Compound, Symmetry, Theory, Debye temperature from elastic constants [K]
orthorhombic Ag2SbS3, Imm2, DFT-LDA, 173.5